DFT results

r²SCAN predicts that CaZrGeO5 (#15) (-0.8% (001) biaxial strain) has an a-axis length of 6.787 Å, a b-axis length of 9.075 Å, a c of 7.470 Å, a density of 4.441 g/cm^3, a mean nearest-neighbour distance of 1.880 Å and a minimum first-shell coordination distance d_min of Ge of 1.751 Å.
HSE06 gives MgCd2Zn4O7 (#8) (-1% (001) biaxial strain) an a-axis length of 10.23 Å, a b-axis length of 3.056 Å, a c of 9.537 Å, a density of 6.977 g/cm^3, a mean nearest-neighbour distance of 2.115 Å and a minimum first-shell coordination distance d_min of O of 2.052 Å.
r²SCAN+D3(BJ) gives W3MoS2Se6 (#25) an a-axis length of 3.264 Å, a b-axis length of 12.92 Å, a c of 5.654 Å, a density of 8.253 g/cm^3, a mean nearest-neighbour distance of 2.486 Å and an average distance between W and its 6 nearest neighbours of 2.500 Å.
PET-OMat-S (machine-learned potential) predicts that Ti3Si4C7 (#160) (+2% (10-10) biaxial strain) has a V/N of 12.0 A^3/atom.